Calculations on a (211) slab of CuCo2O4 (copper cobaltite) [I41/amd, #141] with r2SCAN (remark: may be polar) yield a surface energy γ of 1.62 J m⁻².
With r2SCAN, we obtain for a (01-11) slab of NiCo2Mn3 [P-3m1, #164] a surface energy γ of 2.24 J m⁻².
Calculations on ZrH3 (zirconium trihydride) [Pm-3n, #223] with r2SCAN yield a magnetic moment of 0.00 μB/atom.
With r2SCAN+rVV10, we obtain for the (11-20) surface of SnSe [R3m] (remark: perhaps lowered by a distortion) a surface energy γ of 0.39 J m⁻².